Calculated properties

| Crystal | Symmetry | System | Theory | Remark | Result |
|---|---|---|---|---|---|
| amorphous indium gallium zinc oxide with an atomic ratio of In:Ga:Zn = 3:1:2 | - | H atom (neighbours Zn at 1.67 Å (which has 4 O), In at 1.81 Å (5 O); nearest O at 2.48 and 2.73 Å) at an O vacancy holding one H (charge -1; as H on metal; the missing O was bonded to 2 In, 1 Ga and 1 Zn; nearest metals Ga at 1.9 Å, Zn at 1.9 Å, In at 2.1 Å, In at 2.3 Å and In at 3.7 Å) | HSE06 on r2SCAN geometries | such values missed their lab check, which had only other elements; a learned potential made the glass; metals trap two of the electrons, and in HSE06 such forms are almost never as stable as charge +1 | C_Q(²H) 0.086 MHz; EFG asymmetry parameter η 0.15 |
| amorphous-phase In2O3 | - | reaction In-O + H2O → In-OH + H-O of one molecule with one In-O bond, arithmetic mean across 3 typical bonds | r2SCAN on r2SCAN+rVV10 geometries | the same calculation in r2SCAN+rVV10 missed its lab check on reaction energies; a learned potential made the glass; the search is unsure in glasses with a metal; many such bonds gave no path; at some sites the attacked bond doesn't fully break; at some sites it includes a lasting rearrangement of the glass | net reaction energy E_rxn (reference: molecule in vacuum and empty glass matrix, negative values favorable) 0.83 eV |
| reaction CH3O* → CH3* + O* on Ru/Si-terminated CsCl-type RuSi(110) | - | - | r2SCAN+rVV10//rev-vdW-DF2 | not checked against measurements | reaction energy for separately adsorbed reactants and products -0.37 eV |
| an extra Rh atom in amorphous Ru46W28N26 | - | relaxed from the largest voids, mean over sites | r²SCAN | a learned potential made the glass | q_Bader(Rh) at the lowest-barrier saddle point 0.00 e; atomic volume of Rh from Bader analysis, saddle point of the easiest hop 15.6 Å^3; magnetic moment of Rh at the saddle point of the lowest-barrier hop 0.0 μ_B; nearest-neighbor distance of Rh at the saddle point of the lowest-barrier hop 2.12 Å |
| gas-phase formation of CuI and AlClI2 from CuCl and AlI3 via ligand exchange | - | - | ωB97M-V//ωB97X-D3(BJ) | not checked against measurements | reaction enthalpy ΔH_r (298 K) -53.0 kJ mol⁻¹; ΔG_rxn (100 °C, 1 bar) -57.5 kJ mol⁻¹; ΔG_rxn (200 °C, 1 bar) -58.9 kJ mol⁻¹; ΔG_rxn (300 °C, 1 bar) -60.4 kJ mol⁻¹; ΔG_rxn (400 °C, 1 bar) -62.0 kJ mol⁻¹ |
| the gas-phase dissociative electron attachment e⁻ + TaF2(OH) → TaF(OH)⁻ + F | - | - | B2GP-PLYP-D3(BJ)//ωB97X-D3(BJ) | not checked against measurements; a ground state's spin is unsure | thermochemical threshold at 0 K 5.67 eV |
| hydroxylated monoclinic ZrO2 (-111) facet with 4.5 μ-OH groups per nm² | - | N atom (in C9H24HfN3; bonded to 2 C and Hf, and to Zr of the surface; one of 2 alike) of the adsorbed product of the step O-H* + Hf(NEtMe)4 → O-Hf(NEtMe)3* + HNEtMe, surface coverage 0.75 nm⁻² | HSE06 ΔSCF on r2SCAN+rVV10 geometries | its lab check passed, but had no case like this; the product may have lower forms | N 1s core ionization energy (relative to the vacuum level of the surface with no adsorbate, calibrated using one experimental peak) 402.61 eV |
| AlN (wurtzite), Y content 33.3% of cation sites | - | (0001) film, +3% biaxial strain, one Al32Y16N48 SQS | PBEsol | not checked against measurements | clamped static relative permittivity perpendicular to the c axis 11.62; κ_33 (static, fixed strain) 16.25 |
| ScRuGe | P-62m | r2SCAN structure | PBEsol + Boltzmann transport with a constant mean free path | the same calculation in r2SCAN missed its lab check; the mean Hall coefficient's sign depends on the scattering that is assumed; so anisotropic that a polycrystal's value can lie far from the mean; numerically unsure, as it hardly conducts in one direction | ordinary R_H at 295 K (H ∥ a, low-field limit, negative if electron-like) -2.99 ×10⁻¹⁰ m³/C; initial slope dρ_H/dB of the ordinary Hall resistivity at 295 K for B ∥ c (negative if electron-like) 40.6 ×10⁻¹⁰ m³/C; orientationally averaged weak-field ordinary Hall coefficient at 295 K 11.6 ×10⁻¹⁰ m³/C |
| amorphous indium gallium zinc oxide with an atomic ratio of In:Ga:Zn = 1:1:4 | - | O atom (bonded to 3 In and 1 Zn; 2.29 Å from the defect) at interstitial H (charge +1; as a hydroxyl; nearest metals Zn at 2.3 Å, Zn at 2.5 Å, Zn at 2.5 Å, In at 2.6 Å and Ga at 2.7 Å) | r²SCAN | not checked against measurements; a learned potential made the glass; without the cell's charged background, about 0.2 eV higher per unit of positive charge; with the core hole its sign may differ | O 1s BE shift (initial state only) vs. mean O BE of the defect-free film -0.15 eV; initial-state contribution to the O 1s binding energy shift, referenced to the same atom with no defect present -0.03 eV |
| orthorhombic PdGe | Pnma, No. 62 | [100](010) slip, slip between adjacent atomic layers 1.78 Å apart, cell setting with b < a < c | RPBE on r2SCAN geometries | not checked against measurements | unstable SFE with out-of-plane relaxation only 1008 mJ/m² |
| an O vacancy with 2 N in place of 2 O beside it near the interface of amorphous HfO2 on amorphous In3GaZn2O8 | - | 0.5 Å into the amorphous In3GaZn2O8 from interface 1 | HISS | one site in one model; the glass itself may hold the carrier; the defect moves or rebonds away from this site; includes a wider rearrangement of the stack; the same calculation in HSE06 missed its lab check | (+3/0) charge transition level above the VBM of amorphous In3GaZn2O8 2.57 eV |